{"compound": "ordered CoGa₀.₅Al₀.₅", "space_group": "Fm3̄m", "method": "DFT (r2SCAN)", "average Co vibrational frequency ωav [cm-1]": 218, "average Ga vibrational frequency ωav [cm-1]": 200, "average Al vibrational frequency ωav [cm-1]": 320}
{"compound": "Ba2CaWN4", "space_group": "Fddd", "method": "DFT (r2SCAN)", "average Ba vibrational frequency ωav [cm-1]": 90, "average Ca vibrational frequency ωav [cm-1]": 225, "average W vibrational frequency ωav [cm-1]": 197, "average N vibrational frequency ωav [cm-1]": 439}
{"compound": "Ca3SnTe4", "space_group": "P4/mmm", "method": "r2SCAN+rVV10", "average Ca vibrational frequency ωav [cm-1]": 158, "average Sn vibrational frequency ωav [cm-1]": 72, "average Te vibrational frequency ωav [cm-1]": 89}
{"compound": "wurtzite zinc selenide", "method": "DFT (r2SCAN)", "average Zn vibrational frequency ωav [cm-1]": 146, "average Se vibrational frequency ωav [cm-1]": 161}
{"compound": "SrPtGe₃", "space_group": "I4mm", "method": "DFT (r2SCAN)", "average Sr vibrational frequency ωav [cm-1]": 109, "average Pt vibrational frequency ωav [cm-1]": 106, "average Ge vibrational frequency ωav [cm-1]": 152}
{"compound": "La₃Ir", "space_group": "Pnma", "method": "DFT (r2SCAN)", "average La vibrational frequency ωav [cm-1]": 79, "average Ir vibrational frequency ωav [cm-1]": 62}
{"compound": "AgCuCdSiSe₄", "space_group": "I4̄", "method": "DFT (r2SCAN)", "average Ag vibrational frequency ωav [cm-1]": 76, "average Cu vibrational frequency ωav [cm-1]": 115, "average Cd vibrational frequency ωav [cm-1]": 90, "average Si vibrational frequency ωav [cm-1]": 346, "average Se vibrational frequency ωav [cm-1]": 154}
{"compound": "PbYCuS₃", "space_group": "Pnma", "method": "DFT (r2SCAN)", "average Pb vibrational frequency ωav [cm-1]": 48, "average Y vibrational frequency ωav [cm-1]": 145, "average Cu vibrational frequency ωav [cm-1]": 115, "average S vibrational frequency ωav [cm-1]": 221}
{"compound": "2H-PbI2", "space_group": "P-3m1", "method": "r2SCAN+rVV10", "average Pb vibrational frequency ωav [cm-1]": 58, "average I vibrational frequency ωav [cm-1]": 69}
{"compound": "CuCoGaO4", "space_group": "Imma", "method": "r2SCAN+U", "average Cu vibrational frequency ωav [cm-1]": 261, "average Co vibrational frequency ωav [cm-1]": 219, "average Ga vibrational frequency ωav [cm-1]": 235, "average O vibrational frequency ωav [cm-1]": 459}
{"compound": "Cs3OCl", "space_group": "Pnma", "method": "r2SCAN+rVV10", "average Cs vibrational frequency ωav [cm-1]": 62, "average O vibrational frequency ωav [cm-1]": 208, "average Cl vibrational frequency ωav [cm-1]": 105}
{"compound": "KPtIO₆", "space_group": "P312", "method": "DFT (r2SCAN)", "average K vibrational frequency ωav [cm-1]": 125, "average Pt vibrational frequency ωav [cm-1]": 198, "average I vibrational frequency ωav [cm-1]": 267, "average O vibrational frequency ωav [cm-1]": 470}
{"compound": "Y2CuZnAs2O2", "space_group": "P-4m2", "method": "DFT (r2SCAN)", "average Y vibrational frequency ωav [cm-1]": 171, "average Cu vibrational frequency ωav [cm-1]": 117, "average Zn vibrational frequency ωav [cm-1]": 141, "average As vibrational frequency ωav [cm-1]": 150, "average O vibrational frequency ωav [cm-1]": 433}
{"compound": "Tb₃CuSiS₇", "space_group": "P6₃", "method": "DFT (r2SCAN)", "average Tb vibrational frequency ωav [cm-1]": 102, "average Cu vibrational frequency ωav [cm-1]": 149, "average Si vibrational frequency ωav [cm-1]": 398, "average S vibrational frequency ωav [cm-1]": 257}
{"compound": "Ti₃Ge", "space_group": "I4̄", "method": "DFT (r2SCAN)", "average Ti vibrational frequency ωav [cm-1]": 205, "average Ge vibrational frequency ωav [cm-1]": 188}
{"compound": "Nb₃SeBr₇", "space_group": "P3m1", "method": "r2SCAN+rVV10", "average Nb vibrational frequency ωav [cm-1]": 204, "average Se vibrational frequency ωav [cm-1]": 190, "average Br vibrational frequency ωav [cm-1]": 135}
{"compound": "Ba₂YInSe₅", "space_group": "Cmc2₁", "method": "r2SCAN+rVV10", "average Ba vibrational frequency ωav [cm-1]": 86, "average Y vibrational frequency ωav [cm-1]": 140, "average In vibrational frequency ωav [cm-1]": 122, "average Se vibrational frequency ωav [cm-1]": 130}
{"compound": "ordered ZnTe₀.₅S₀.₅", "space_group": "P4̄m2", "method": "DFT (r2SCAN)", "average Zn vibrational frequency ωav [cm-1]": 141, "average Te vibrational frequency ωav [cm-1]": 124, "average S vibrational frequency ωav [cm-1]": 246}
{"compound": "Cs₂ThBr₅Cl", "space_group": "I4mm", "method": "r2SCAN+rVV10", "average Cs vibrational frequency ωav [cm-1]": 44, "average Th vibrational frequency ωav [cm-1]": 104, "average Br vibrational frequency ωav [cm-1]": 91, "average Cl vibrational frequency ωav [cm-1]": 134}
{"compound": "Co3Ga4", "space_group": "R-3m", "method": "DFT (r2SCAN)", "average Co vibrational frequency ωav [cm-1]": 200, "average Ga vibrational frequency ωav [cm-1]": 172}
{"compound": "InRuO₄", "space_group": "P2₁/c", "method": "DFT (r2SCAN)", "average In vibrational frequency ωav [cm-1]": 166, "average Ru vibrational frequency ωav [cm-1]": 254, "average O vibrational frequency ωav [cm-1]": 442}
{"compound": "AgScSnS₄", "space_group": "Imma", "method": "DFT (r2SCAN)", "average Ag vibrational frequency ωav [cm-1]": 79, "average Sc vibrational frequency ωav [cm-1]": 195, "average Sn vibrational frequency ωav [cm-1]": 128, "average S vibrational frequency ωav [cm-1]": 243}
{"compound": "Ba₃Sb₂O₆", "space_group": "P1̄", "method": "DFT (r2SCAN)", "average Ba vibrational frequency ωav [cm-1]": 95, "average Sb vibrational frequency ωav [cm-1]": 169, "average O vibrational frequency ωav [cm-1]": 344}
{"compound": "Na₅TlF₈", "space_group": "I4̄", "method": "DFT (r2SCAN)", "average Na vibrational frequency ωav [cm-1]": 194, "average Tl vibrational frequency ωav [cm-1]": 118, "average F vibrational frequency ωav [cm-1]": 253}